DFT results

DFT-PBEsol run on KRb2Ag3BiSb (space group R3m) (remark: without LO-TO splitting) finished: highest-frequency Γ mode without LO–TO splitting = 191 cm⁻¹
DFT-PBEsol run on GaYCO (space group R-3m, rhombohedral) (remark: without LO-TO splitting) finished: highest-frequency Γ mode without LO–TO splitting = 647 cm⁻¹